Computed values

We ran r2SCAN+rVV10 on the reaction Si-O + CH3OH → Si-OCH3 + H-O of one molecule with one Si-O bond in BPSG with an atomic ratio B:P:Si = 3:2:14 (modeled as Si28B6P4O75) (attack at Si in 4-fold O coordination, leaving O attached to 1 P and 1 Si with a bond angle of 123°, at one 1.66 Å bond selected for a low-energy TS) (remark: the glass is a bond-switching model; other bonds change too; includes a lasting rearrangement of the glass) and found that its ΔE_ZPE (free gas + empty glass → pre-reactive complex) is 0.07 eV and its reaction-energy zero-point correction ΔZPE (free gas and pristine glass as reference) is 0.06 eV.

When the reaction Si-O + H2S → Si-SH + H-O of one molecule with one Si-O bond in a-Si2N2O (attack on Si bonded to 1 O and 3 N, cleaving one typical 1.61 Å bond to O that bridges 2 Si at 163°) is calculated with r2SCAN+rVV10 (remark: a learned potential made the glass; other bonds change too), the ΔE_ZPE (free gas + empty glass → pre-reactive complex) is 0.14 eV and the reaction-energy zero-point correction ΔZPE (free gas and pristine glass as reference) is 0.17 eV.